PBEsol predicts that B2 AlIr (110) (space group Pm-3m) (d_slab = 14.8 Å) has an avg. NN distance rNN of 2.539 Å, a distance between the top and bottom atomic planes of the slab of 12.97 Å and a minimum nearest-neighbour distance of 2.478 Å.